When the recoil ejection of F from the surface of TiN(100) with 3 F substituted for each N at 2.8 per nm², from the bare surface (kick along the outward normal to the F atom, which has 4 F-Ti bonds to the surface and lies 2.13 Å below the highest atom, 0.71 nm² cell at 0 K, one trajectory after a recoil of 7.93 eV) is calculated with r²SCAN molecular dynamics (remark: the fragment may still share charge with the slab where its flight was stopped), the peak magnitude of the restoring force acting on the F recoil is 2.72 eV/Å, the vertical rise Δz of F at maximum force is 1.43 angstrom, the polar emission angle as the F comes clear of the surface is 26 °, the lateral KE of the ejected F as it comes clear is 0.43 eV, the slab kinetic energy as the F atom clears the surface is 0.32 eV and the displacement of the most displaced slab atom as the fluorine atom clears the surface is 0.27 angstrom.
When an ordered monolayer of the carboxylic acid C13H23F3O2 (R-COOH → RCOO* + H*, R = 12,12,12-trifluorododecyl, H* on a surface anion) on bare (10-10)-oriented GaN surface (3.04 molecules per nm², 1 per cell) is calculated with r²SCAN+rVV10 on rev-vdW-DF2 geometries (remark: not checked against measurements), the energy of reaction per attached molecule starting from the unfunctionalised substrate and the gas (negative if downhill) is -4.67 eV.
We ran HISS + transition-state theory with r²SCAN prefactors on V_O + 2H defect complex in low-density amorphous InGaZnO4 (4.75 g cm⁻³) (mean over sites) (remark: a learned potential made the glass; not checked against measurements; a larger cell would probably lower r2SCAN's barrier at some sites) and found that its log10 rate constant (s⁻¹) for the lowest-barrier formation of H2 from two metal-bound H, q = 0, T = 100 °C is -8.5, its log10 rate constant (s⁻¹) for the lowest-barrier formation of H2 from two metal-bound H, q = 0, T = 250 °C is -2.3 and its log10 rate constant (s⁻¹) for the lowest-barrier formation of H2 from two metal-bound H, q = 0, T = 400 °C is 1.2.
When Cd-doped wurtzite ZnO with Cd on 25% of cation sites ((0001) film at 0% biaxial strain, one quasi-random Zn36Cd12O48 cell, uniform polarization reversal through the layered hexagonal structure) is calculated with r²SCAN (remark: not checked against measurements), the polarization reversal barrier is 226.7 meV per formula unit, the ΔE between final and initial polarization states, E_final − E_initial, with dopants kept on their original sites is 0.8 meV per formula unit and the switched charge density along c divided by two (Ps) is 78.6 μC cm⁻².
When a t-ZrO2 (001) slab in vacuum (P42/nmc, 2 cation layers) (indexed on a 3.6 × 3.6 × 5.2 Å cell, with 2 H2O taken up on each face per 26 Å² cell) is calculated with r²SCAN+rVV10 (remark: not checked against measurements; it may have no barrier to the lower form; sensitive to the arrangement of H; only metastable), the mean length of the bonds from μ_2-H2O to cations on the lower-vacuum-level face is 2.40 angstrom and the average Bader charge of H2O bonded to 2 cations on the surface with the lower vacuum level is 0.00 e.
When oxygen interstitial defect in a-Ga-Zn-O, Ga/Zn = 1/2 (at a site where it rests at charge 0 as a peroxide ion, with O bonded to Ga at 1.86 Å, Zn at 2.09 Å, and O bonded to Zn at 1.91 Å, Zn at 2.12 Å, Fermi level at the conduction band minimum, against ½O2) is calculated with HSE06 (relaxed in HSE06) (remark: a learned potential made the glass; not checked against measurements, and a related check on crystals missed; one site in one model; includes a lasting rearrangement of the glass; a lower form of another sort isn't counted), the E_f (q = -1) is 0.13 eV.
We ran r²SCAN on an O atom (bonded to 3 Ga; 2.96 Å from the defect) at an O vacancy holding one H (charge -1; as H on metal; the missing O was bonded to 3 Ga; nearest metals Ga at 1.5 Å, Ga at 1.7 Å, Ga at 2.0 Å, Ga at 3.1 Å and Ga at 3.3 Å) in Ga2O3 in the amorphous phase (remark: such values missed their lab check; a learned potential made the glass; metals trap two of the electrons) and found that its ¹⁷O C_Q is 3.88 MHz and its η (EFG) is 0.64.
We ran rev-vdW-DF2 on outward migration of atomic fluorine at the silicon-terminated (10-12) surface of TaSi2 (the most weakly bound atom of an adsorbed layer of 9.8 F atoms/nm² (10 per cell), with the others left on the surface, from its most stable site up to 2.15 Å deep to that on the surface) (remark: not checked against measurements; the layer reconstructs the surface, and other reconstructions may be lower; metastable, as a structure with a displaced host atom lies over 1 eV lower; the saddle leads to a state with another adatom moved) and found that its ZPE-uncorrected overall barrier is 0.20 eV, its barrier zero-point correction ΔZPE is -0.01 eV and its attempt frequency ν0 (T = 300 °C) is 5.9e+12 s⁻¹.
We ran r²SCAN+rVV10 on the etch step (*N)Si(OH)3 + H2O(g) + H2O(g) → *NH + H2O(g) + Si(OH)4(g) (H2O breaking the last Si-N back bond, with a second H2O as the proton's relay; once the site has reacted with 2 H2O) on β-Si3N4(0001) (OH: 6.0 nm⁻², NH: 6.0 nm⁻²) (1.50 nm² cell) (remark: this method missed its lab check on barriers; a higher saddle may lie on the way; the reference surface relaxed to a lower form; the surface is metastable, as it has a lower form) and found that its activation energy Ea with respect to the adsorbed reactant state is 1.84 eV, its E(TS) − E(separated reactants) is 0.61 eV and its reverse barrier from the adsorbed products is 2.24 eV.
We ran RPBE ΔSCF on r²SCAN+rVV10 geometries on an N atom (bonded to 2 C and Hf, and to Ni of the surface) of intact adsorbed HfCp(NMe2)3 on pristine NiSi(010) in the Pnma setting with b as the smallest lattice parameter (coverage 0.44 per nm²) (remark: not checked against measurements; the thin slab distorts; the surface is metastable, as it has a lower form) and found that its core-level N 1s binding-energy shift (relative to N bonded to 2 C and Hf in gaseous HfCp(NMe2)3, a mean over 3 such atoms, after adding the adsorbate-free surface's work function) is 0.59 eV.
When an O atom (bonded to 1 In and 2 Ga; 3.29 Å from the defect) at an O vacancy holding one H (charge +1; as H on metal; the missing O was bonded to 2 In and 2 Ga; nearest metals Ga at 1.9 Å, Ga at 2.4 Å, In at 2.4 Å, In at 2.8 Å and In at 3.4 Å) in amorphous In-Ga-Zn-O (In:Ga:Zn = 2:3:1) is calculated with LAK on r²SCAN geometries (remark: such values missed their lab check; a learned potential made the glass), the ¹⁷O C_Q is 5.13 MHz.
We ran transition-state theory on RPBE with PBEsol's prefactor on one adsorbed bismuth atom at a step with a triangular microfacet (B type) on the (0001) surface of ruthenium (remark: the same calculation in r2SCAN+rVV10 missed its lab check on barriers; the prefactor is assumed, and may be tenfold off) and found that its per-path rate constant for interlayer exchange down the step at 25 °C is 2.1e-06 s⁻¹, its per-path rate constant for interlayer exchange down the step at 100 °C is 0.0077 s⁻¹, its per-path rate constant for interlayer exchange down the step at 250 °C is 89 s⁻¹ and its per-path rate constant for interlayer exchange down the step at 400 °C is 16000 s⁻¹.
When a free-standing 5.1 nm thick (0001) film of Ti (P63/mmc) (22 atomic layers, 300 K, current along [1-100]) is calculated with r²SCAN (remark: not checked against measurements; magnetic here, unlike the bulk, perhaps spuriously; functionals differ widely on its moments), the ballistic conductance per unit width at E − EF = -0.2 eV is 34.3 G₀/nm, the ballistic conductance per unit width at E − EF = -0.1 eV is 35.4 G₀/nm, the ballistic conductance per unit width at E − EF = +0.1 eV is 43.6 G₀/nm and the ballistic conductance per unit width at E − EF = +0.2 eV is 56.3 G₀/nm.
We ran HISS on C on La's site in hexagonal La2O3 (P-3m1) (net spin 1 μB at charge -2 and 2 μB at charge -3, in a metastable form at charge -3) (remark: it has rearranged away from the named sites; one charge is never the lowest (negative U); the same atoms are lower as another defect; the host itself traps this carrier about as well; this method missed its lab check) and found that its (2−/3−) charge transition level above the VBM is 5.58 eV and its (2−/3−) charge transition level below the CBM is 0.31 eV.
When a C atom (in C2H6NSi; bonded to 3 H and N; one of 2 alike) of reacted SiH3(NMe2) (split into C2H6NSi (on Mo) and 3 × H (on Mo)) on clean (110) surface of molybdenum (coverage 0.89 per nm²) is calculated with RPBE ΔSCF on r²SCAN+rVV10 geometries (remark: its lab check passed, but had no case like this; other products may be lower; the hole is probably overscreened in this small cell; a charge-transfer final state, so the main line may lie higher), the C 1s binding energy (referenced to the Fermi level, calibrated to one measured line) is 285.82 eV.
We ran PBEsol on r²SCAN geometries on K migration by the vacancy mechanism in MoP (P-6m2) (on Mo's site, paired with a vacancy of Mo) (remark: not checked against measurements; a structure wasn't relaxed in its final electronic state; an upper bound; activation energies built on it missed their lab check) and found that its Em in the (001) plane is 4.05 eV, its upper bound on the migration barrier for three-dimensional diffusion is 5.68 eV and its energy of the highest solute–vacancy exchange transition state above the lowest-energy solute–vacancy pair is 0.65 eV.
When Zn-site Cu (Cu_Zn) in wurtzite ZnO (P6_3mc) (charge +1, 2 unpaired electrons, no free-carrier scattering, 1e20 defects/cm³, averaged over directions) is calculated with PBEsol (partly with r²SCAN force constants) + T-matrix and Boltzmann transport (remark: the same calculation in r2SCAN missed its lab check on dopants that give free carriers; leaves out scattering by the defect's spin or reorientation; the change in the bonds probably reaches beyond the atoms calculated; from a small supercell, whose images affect the defect strongly; sensitive to a small gap between the defect's levels), the lattice thermal conductivity κL at room temperature in the mass-only approximation for defect scattering is 46.4 W m-1 K-1.
We ran HSE06 ΔSCF on r²SCAN geometries on a Ga atom (neighbours O at 1.85, 1.86, 1.89 and 1.93 Å; nearest metal Ga at 2.87 Å; 2.38 Å from the defect) at interstitial H (charge +1; as a hydroxyl; nearest metals Ga at 2.4 Å, Ga at 2.6 Å, In at 2.6 Å, Zn at 2.8 Å and In at 3.3 Å) in amorphous In-Ga-Zn oxide (In:Ga:Zn = 1:4:1) (remark: not checked against measurements; a learned potential made the glass; includes a lasting rearrangement of the glass; without the cell's charged background, about 0.2 eV higher per unit of positive charge) and found that its core-electron binding energy shift ΔCEBE of Ga 2p from the Ga mean in the defect-free film is 0.40 eV.
When P42/mnm SnO2 with [Se_O] = 1.7×10²¹ cm⁻³ (3.12% of O sites) (periodic array of neutral dopants, at the undoped r2SCAN lattice, site symmetry m, no spin-orbit coupling) is calculated with TASK on r²SCAN geometries (remark: not checked against measurements; another form is close in energy, and other methods may prefer it), the change in VBM energy due to doping, with the host atom cores as reference is -0.140 eV, the retained spectral weight at the valence band maximum (VBM) is 78 %, the Se character of the VBM is 2.2 %, the ΔEC on doping (host-core aligned) is 0.152 eV, the unfolded spectral weight of the conduction band minimum is 94 % and the Se character of the CBM is 2.9 %.
When gaseous Hf(NHMe)(NMe2)3 (name: tris(dimethylamido)(methylamido)hafnium) is calculated with binary-encounter-Bethe (BEB) theory on G0W0 levels//ωB97X-D3(BJ) (remark: not checked against measurements), the total ionization cross section at an incident electron energy of 50 eV is 36.0 Å², the total ionization cross section at an incident electron energy of 70 eV is 37.9 Å², the total ionization cross section at an incident electron energy of 100 eV is 36.6 Å², the total ionization cross section at an incident electron energy of 200 eV is 28.9 Å², the total ionization cross section at an incident electron energy of 500 eV is 16.8 Å² and the total ionization cross section at an incident electron energy of 1000 eV is 10.2 Å².
We ran r²SCAN on InSb (F-43m) with Sn on 3.12% of the Sb sites (4.5×10²⁰ cm⁻³) (periodic array of neutral dopants, at the undoped r2SCAN+rVV10 lattice, no spin-orbit coupling) (remark: not checked against measurements) and found that its EV − EF is 0.191 eV and its distance of the Fermi level below the bottom of the conduction band is 0.273 eV.
We ran optB86b-vdW on r²SCAN geometries on a Sb interstitial (Sb_i) in HfC (Fm-3m) (remark: not checked against measurements; it pushes an atom of C off its site) and found that its solution energy of Sb relative to bulk Sb is 9.64 eV.
We ran RPBE//rev-vdW-DF2 on Ir(CH2CHCH2)3(a) → Ir(CH2CHCH2)2(a) + CH2CHCH2(a) on Ir(211) precovered with 7.7 × 10¹⁴ NH/cm² (1.82 nm² cell) and found that its transition-state energy relative to the gas-phase reactant is 2.40 eV and its transition-state energy relative to that on the clean surface, both referenced to the gas phase is 5.10 eV.
When W dissolved in PtAl2 (Fm-3m) (rich limits set by the pure elements or spontaneous vacancies, ignoring other compounds) is calculated with RPBE on r²SCAN geometries (remark: the same calculation in r2SCAN missed its lab check), the equilibrium activation energy Q for diffusion via Al vacancies in the Pt-rich limit, measured from its lowest-energy site is 2.33 eV and the Q (V_Al mechanism, equilibrium, Al-rich, from the most stable site) is 4.09 eV.